| Compound | Symmetry | Case | Method | Remark | Result |
|---|---|---|---|---|---|
| amorphous Ga2O3 | - | O atom (neighbours Ga at 1.82 Å (which has 5 O), Ga at 1.92 Å (5 O), Ga at 1.98 Å (5 O); 2.2 Å from the defect) at an O vacancy (charge 0; the missing O was bonded to 3 Ga; nearest metals Ga at 1.4 Å, Ga at 1.5 Å, Ga at 2.8 Å, Ga at 3.2 Å and Ga at 3.3 Å) | LAK ΔSCF on r²SCAN geometries | not checked against measurements; a learned potential made the glass | core-level O 1s binding-energy shift (relative to its element's mean in the defect-free film) 0.40 eV |
| amorphous-phase In2O3 | - | In atom (bonded to 6 O; to 5 O without the defect; 2.54 Å from the defect) at interstitial H (charge -1; as a hydroxyl; nearest metals In at 2.4 Å, In at 2.5 Å, In at 2.7 Å, In at 2.9 Å and In at 2.9 Å) | DFT (r2SCAN) | such values missed their lab check, which had only other elements; a learned potential made the glass; it may ionize in a larger cell; metals trap two of the electrons, and in HSE06 such forms are almost never as stable as charge +1; includes a lasting rearrangement of the glass | quadrupole coupling C_Q of ¹¹⁵In 272 MHz; field-gradient asymmetry η 0.45 |
| Si dangling bond (backed by three C) with added OH near the interface of nitrided SiO2 on the polar faces of 4H-SiC | - | 4H-SiC (0001) Si-face/SiO2 after nitridation, interface 1, 0.7 Å into the 4H-SiC | hybrid DFT (HSE06) | one site in one model; its depth differs with its charge | net spin moment (charge state 0) 0.00 μB |
| MFM capacitor at 0 V (ferroelectric: Pca21 Hf0.5Zr0.5O2 (111), both electrodes: Rh (111)) | - | 6 cation planes thick, ordered alloy, fcc Rh strained to fit the film, abrupt single-domain model, polarization counted from cubic fluorite, with 1/2 O removed and 1/2 F added for each outermost cation at its top interface, at the bottom electrode | PBEsol on r²SCAN+rVV10 geometries | the same calculation in r2SCAN+rVV10 missed its lab check; includes any change in the interface's bonding | change in the electron barrier on polarization switching (pointing away from the electrode minus toward it) -0.13 eV |
| h-BN | - | O at the N position (ON), μ_tot(q = +1) = 0 μB, μ_tot(q = 0) = 1 μB | r²SCAN + one-dimensional multiphonon theory with HSE06 coupling | other routes probably dominate; such values missed their lab check badly, and real capture can be far faster | direct multiphonon capture cross-section at 300 K (hole capture at charge 0) 2.4e-24 cm² |
| amorphous In-Ga-Zn oxide (In:Ga:Zn = 2:1:3) | - | Zn atom (neighbours O at 1.98, 1.99 and 2.00 Å; H at 1.61 Å; nearest metal Zn at 2.71 Å; 1.61 Å from the defect) at interstitial H (charge -1; as H on metal; nearest metals Zn at 1.6 Å, In at 1.9 Å, In at 3.1 Å, In at 3.3 Å and Zn at 3.5 Å) | DFT (r2SCAN) | such values missed their lab check; a learned potential made the glass; usually not the lowest form at this charge | quadrupole coupling C_Q of ⁶⁷Zn -11.9 MHz; field-gradient asymmetry η 0.64 |
| rutile GeO2 (P42/mnm) with a 6.25% Zr fraction on the Ge sublattice (2.2×10²¹ cm⁻³) | - | periodic dopants in charge state q = 0, undoped lattice parameters from r2SCAN, w/o SOC | LAK on r²SCAN geometries | not checked against measurements | mean energy of the lowest Zr d level in the conduction band (above the valence band edge) 4.60 eV; bottom of the lowest Zr d level in the conduction band (above the valence band edge) 4.50 eV; top of the lowest Zr d level in the conduction band (above the valence band edge) 4.76 eV; filling of the lowest Zr d level in the conduction band 0.0 %; share on Zr of the lowest Zr d level in the conduction band 68 % |
| reaction Si2H6* → 2 SiH3* on Si-terminated MnP-type RhSi(011) (axes b < a < c) precovered with 12.6 Si per nm² | - | in-plane cell area 1.58 nm² | harmonic transition-state theory on optB88-vdW//rev-vdW-DF2 | the same calculation in rev-vdW-DF2 missed its lab check on clean surfaces' barriers; the search may have missed a lower arrangement of the layer | log10 of the forward rate constant in s⁻¹ (200 °C) 2.7; log10 of the forward rate constant in s⁻¹ (300 °C) 4.2; log10 of the forward rate constant in s⁻¹ (400 °C) 5.4; log10 of the backward rate constant in s⁻¹ (300 °C, per site at unit coverages) -4.2; log10 of the reaction probability per collision from the gas (300 °C) -6.4 |
| diamond (C) | - | N–Al complex (NC–AlC), charge -2, Cs symmetry, local vibrational mode: the only one | DFT (r2SCAN) | - | isotope shift of the harmonic wavenumber (¹⁵N in place of ¹⁴N at the defect's N) -25.3 cm-1 |
| HfZrO4 | Pc | N on O's site next to Sr on Hf's site, polar orthorhombic phase, Hf and Zr in alternate (001) planes, charge -1, on the O site with 2 Hf at 2.12 to 2.24 Å and 2 Zr at 2.15 to 2.26 Å | DFT (r2SCAN) | - | Bader charge of Zr (one atom 5.0 Å from the defect's centre) 2.66 e |
| VN | P-6m2 | Cr diffusing by the vacancy mechanism, V-site substitutional–vacancy pair, vacancy also on the V site | RPBE on r²SCAN geometries | not checked against measurements; activation energies built on it missed their lab check | migration barrier (within the (001) plane) 2.60 eV; upper bound on the migration barrier (in all three dimensions) 2.66 eV; top of the highest hop in which the guest moves (above the lowest guest-vacancy pair) 2.66 eV |
| fluorinated monoclinic HfO2(001), with 7.6 bridging F per nm² | - | F atom (in F5Mo; bonded to Mo; F-Mo 1.81 Å; one of 3 alike) of reacted MoF6 (split into F5Mo (on Hf and O) and F (on Hf)), coverage 0.95 per nm² | PBEsol ΔSCF on r²SCAN+rVV10 geometries | its lab check passed, but had no case like this; one of several forms of this termination; the surface is metastable, as it has a lower form; other products may be lower; less sure, as electrons probably drifted into a level that the hole pulls down | core-level F 1s binding energy (from the vacuum level of the adsorbate-free surface, calibrated to one measured line) 691.56 eV |
| HCOOH(a) → HCO(a) + OH(a) on iodine-precovered molybdenum (321) at 5.4 I nm⁻² | - | in-plane cell area 1.11 nm² | optB88-vdW//rev-vdW-DF2 | the same calculation in rev-vdW-DF2 missed its lab check on clean surfaces' barriers; the layer rearranges into a higher form than its reference, and a lower one may exist | activation barrier from the adsorbed reactant 0.35 eV; reverse activation barrier from the separately adsorbed products 1.89 eV; energy of the transition state less that on the clean surface, both relative to the gas 1.40 eV |
| (0001) face of hexagonal-phase La2O3 after hydroxylation, with OH at an areal density of 10.0 nm⁻² | - | N atom (in C4H13HfN2O; bonded to 2 C and Hf; accepting an H bond from O; one of 2 alike) of the adsorbed product of the step O-Hf(NMe2)3* + H2O → O-Hf(NMe2)2(OH)* + HNMe2 (earlier: Hf(NMe2)4 binds at O-H and loses NMe2 as HNMe2), 0.83 nm⁻² coverage | r²SCAN on r²SCAN+rVV10 geometries | one of several forms of this termination; the surface is metastable, as it has a lower form; the product may have lower forms | Bader charge of N (ground state) -1.31 e; range of the initial-state N 1s shifts over the like atoms (highest less lowest) 0.07 eV |
| In-Ga-O in the amorphous phase (In:Ga at. ratio 1:1) | - | Ga atom (bonded to 5 O; 3.52 Å from the defect) at an O vacancy (charge 0; the missing O was bonded to 1 In and 2 Ga; nearest metals Ga at 1.5 Å, In at 1.6 Å, Ga at 2.6 Å, Ga at 3.3 Å and In at 3.4 Å) | LAK on r²SCAN geometries | such values missed their lab check; a learned potential made the glass | quadrupole coupling C_Q of ⁷¹Ga 21.3 MHz |
| (101)-oriented SiO2 in the alpha-cristobalite phase with 4.9 surface Cl atoms per nm² | - | etch step (*O)3SiCl + HCl(g) + H2O(g) → (*O)2SiCl2 + *OH + H2O(g) (HCl breaking the Si-O back bond, with H2O as the proton's relay), simulation cell of 1.63 nm² | transition-state theory on r²SCAN+rVV10 | this method missed its lab check on barriers; the products lie above the transition state | log10 of the rate constant of crossing the barrier in s⁻¹ (from the adsorbed state, 25 °C) -16.4; log10 of the rate constant of crossing the barrier in s⁻¹ (from the adsorbed state, 250 °C) -4.8; log10 of the rate constant of crossing the barrier in s⁻¹ (from the adsorbed state, 600 °C) 1.3 |
| amorphous InGaZnO4 | - | Zn atom (bonded to 4 O; 3.06 Å from the defect) at an O vacancy holding one H (charge -1; as H on metal; the missing O was bonded to 3 In; nearest metals In at 1.7 Å, In at 1.8 Å, In at 2.2 Å, Zn at 3.1 Å and In at 3.2 Å) | HSE06 on r²SCAN geometries | such values missed their lab check; a learned potential made the glass; it may ionize in a larger cell; metals trap two of the electrons, and in HSE06 such forms are almost never as stable as charge +1 | quadrupole coupling C_Q of ⁶⁷Zn 28.1 MHz |
| Ru(dmpd)2 adsorbed on Ru(10-11) | - | dmpd: 2,4-dimethylpentadienyl | rev-vdW-DF2 | - | C-H bond length within the adsorbate 1.14 Å |
| short-circuited asymmetric capacitor of tetragonal PbTiO3 (001) (P4mm) on SrRuO3(001) with SrO termination, topped by Au(001) | - | 17-cation-plane film with TiO2 terminations, cubic-perovskite SrRuO3 and fcc Au matched to the film in-plane lattice, sharp interfaces, single domain, P pointing toward the bottom interface, planes counted from the top | r²SCAN+rVV10 | not checked against measurements; the top electrode is strained by up to 5.7% | mean cation Bader charge in cation plane 13 2.32 e; mean cation Bader charge in cation plane 14 1.43 e; mean cation Bader charge in cation plane 15 2.31 e; mean cation Bader charge in cation plane 16 1.43 e; mean cation Bader charge in cation plane 17 2.28 e |
| TaSi2 | P6_222 | P diffusing interstitially, P kicks out Si and takes its lattice site en route | r²SCAN+rVV10 on rescaled r²SCAN geometries | not checked against measurements | migration barrier for diffusion along [001] (without zero-point energy) 0.79 eV; migration barrier for diffusion along [001] (with zero-point energy from r2SCAN) 0.77 eV |
| gaseous Cr(C6H9)(C5H5)(CO)2 (C6H9 has SMILES C1=CCCC[CH-]1) | - | from the crystal with space group P21/c, 4 formula units per primitive cell | rev-vdW-DF2 | - | dipole moment 3.99 D; lowest harmonic wavenumber 39 cm-1; mean Cr-C bond length 2.124 Å |
| a single Cu adatom on one layer of pseudomorphic Cu on Pt(111) | - | - | r²SCAN+rVV10 | not checked against measurements; the program warned about an electronic state; the added element's arrangement is assumed | hopping diffusion barrier in the easiest direction 0.053 eV; barrier for exchange with a surface atom 0.232 eV |
| an O vacancy near the interface of amorphous HfO2 on amorphous SiO2 (model 2) | - | 1.0 Å into the amorphous HfO2 from interface 1, total charge +2, reaction: H in the O vacancy + H on a nearby anion → the vacancy + H2 | hybrid DFT (HSE06) | one path at one site in one model; the reactants have a lower arrangement; not checked against measurements | forward barrier 0.79 eV; reaction energy (final less initial state) 0.63 eV |
| reaction SiH3CH3* → CH3* + SiH3* on Co/Si-terminated CoSi(100) precovered with 3.2 Me-amd per nm² | - | 1.56 nm² cell, Me-amd: N,N'-dimethylacetamidinate | harmonic transition-state theory on rev-vdW-DF2 | this method missed its lab check on clean surfaces' barriers; it may split as it lands; the layer has a lower arrangement that the search missed | log10 of the forward rate constant in s⁻¹ (200 °C) -1.0; log10 of the forward rate constant in s⁻¹ (300 °C) 1.4; log10 of the forward rate constant in s⁻¹ (400 °C) 3.1 |
| the reaction Ru(tmm)(CO)3* → Ru(CO)3* + tmm* on Al-terminated RuAl(100) precovered with 3.1 CH3CH(CH2)CH3 per nm² | - | 1.61 nm² cell, tmm: trimethylenemethane | rev-vdW-DF2 | this method missed its lab check on clean surfaces' barriers; only an estimate, as no saddle converged; the clean surface's value is doubtful | energy of the transition state less that on the clean surface, both relative to the gas 3.14 eV |
| 2H-AlN | - | vacancy–Zr complex (VN–ZrAl), charge +1, spin 1/2, about Cs symmetry, nucleus: N with 4 Al at 1.88 to 1.89 Å, 3.7 Å from the atom with the most spin, mean of 2 alike | hybrid DFT (HSE06) | - | net p spin on the atom (in its PAW sphere) 0.018 electrons |
| reaction Al(Me-amd)(C2H5)2* → Al(Me-amd)(C2H5)* + C2H5* on Al-terminated NiAl(100) | - | Me-amd: N,N'-dimethylacetamidinate | harmonic transition-state theory on optB88-vdW//rev-vdW-DF2 | the same calculation in rev-vdW-DF2 missed its lab check on barriers | log10 of the backward rate constant in s⁻¹ (300 °C, per site at unit coverages) 1.4; log10 of the reaction probability per collision from the gas (300 °C) 0.0 |
| Si3N4/Al0.25Ga0.75N system (polar Al0.25Ga0.75N orientations) | - | Si atom (bonded to 2 N at 1.81 to 1.85 Å and 2 Si at 2.25 to 2.32 Å; 1.1 Å from the defect's centre; 3.7 Å into the amorphous Si3N4 from the interface at the N face (000-1) of Al0.25Ga0.75N) at an N vacancy (charge -1; 3.7 Å into the amorphous Si3N4 from the interface at the N face (000-1) of Al0.25Ga0.75N) in a stack | hybrid DFT (HSE06) | one small model of the interface | intrinsic-atomic-orbital (IAO) charge of Si (ground state) 0.63 e |
| GaAs | F-43m | P_As at the Ga core of the perfect 60° dislocation, Burgers vector 1/2⟨110⟩, line along ⟨110⟩, glide plane (111), core structure: glide set, with a 5/7 ring and a single period, one defect per 16.0 Å of line | DFT (r2SCAN) | this method missed its lab check in Si | binding energy to the dislocation (positive if they attract, charge 0) 0.13 eV |
| bare anatase TiO2(101) slab | - | ordered monolayer of the alcohol C10H5F17O (R-OH → RO* + H*, R = 1H,1H,2H,2H-perfluorodecyl, H* on a surface anion), molecules packed at 2.58 per nm², 1 to a cell | rev-vdW-DF2 | not checked against measurements; protons moved, so the layer isn't quite the equation's product | reaction energy per molecule (from the uncoated surface and the gas, negative if favourable) -1.66 eV; reaction energy per area (from the uncoated surface and the gas, negative if favourable) -4.3 eV/nm² |
| wurtzite ZnO | - | H–Si complex (H_i–Si_Zn), μ_tot(q = +2) = 1 μB, μ_tot(q = +1) = 0 μB | DFT (r2SCAN) | one charge is never the lowest (negative U); the pair isn't bound at some charges | mass-weighted displacement ΔQ between the charge states (+2/+1) 2.73 amu^½ Å; largest displacement of an atom between the charge states (+2/+1) 0.49 Å |
| a single Mg adatom on 4H-SiC(0001), with one H on each top Si atom | - | - | r²SCAN+rVV10 | this method missed its lab check on metal adatoms | adsorption energy from the free atom (negative if bound) -0.102 eV |